Computed values

Crystal; Space group; Method; Result
Zr4N3; C2/m, No. 12; r²SCAN; "unscreened Drude plasma energy 3.98 eV; unscreened plasma energy (minimum over polarisation directions) 3.35 eV; energy of the lowest plasmon mode 15.16 eV; solar absorptivity of the opaque material 40 %; T_vis of a 10 nm film 19 %; spectral extent of optical hyperbolicity 0.00 eV"
antiperovskite TlY3C; -; r²SCAN; "Y 4d PDOS at E_F (states/eV/Y atom) 0.081; Tl 6s PDOS at E_F (states/eV/Tl atom) 0.00; Tl 6p PDOS at E_F (states/eV/Tl atom) 0.019; C 2p PDOS at E_F (states/eV/C atom) 0.005"
SnAgLaSe3; Cmcm, No. 63; r²SCAN + SOC; "spin splitting ΔE_VB 0.00 meV; spin-splitting parameter α of the valence band 0.00 eV Å; conduction-band spin splitting Δ_c 0.00 meV; spin-splitting coefficient α_CB 0.00 eV Å"
Ta7P4; C2/m, No. 12; r²SCAN; density of states at the Fermi level 0.48 per eV per atom
Ru5TaY2Si2; P4/mbm, No. 127; r²SCAN; ρ × λ (worst axis) 38.0 ×10⁻¹⁶ Ω m²
InNb2Ti; P4/mmm, No. 123; r²SCAN; "CIELAB lightness 80; a* value -1; colour coordinate b* 1; C* value in CIELAB color space 1"
Fe5Mn2; P-1, No. 2; r²SCAN; "elastic modulus c45 -8.5 GPa; elastic modulus c46 -1.8 GPa; elastic modulus c56 15.5 GPa"
Tc2Br8F; P-1, No. 2; r²SCAN+rVV10; "avg. Bader charge (Tc) 1.54 e; avg. Bader charge (Br) -0.30 e; avg. Bader charge (F) -0.69 e"
Ca5Al2Sb; I4/mcm; r²SCAN; "Ca 3d PDOS at E_F (states/eV/Ca atom) 0.38; Al 3p PDOS at E_F (states/eV/Al atom) 0.75; Sb 5s PDOS at E_F (states/eV/Sb atom) 0.007; Sb 5p PDOS at E_F (states/eV/Sb atom) 0.097"
Pt8NiY3; Cm, No. 8; r²SCAN; density of states at the Fermi level 0.59 per eV per atom
HgCeSr2S5; Cmc21, No. 36; r²SCAN+rVV10; E_form -1.82 eV per atom
ScZn2Ge; P4/mmm; r²SCAN; ρ × λ (worst axis) 14.6 ×10⁻¹⁶ Ω m²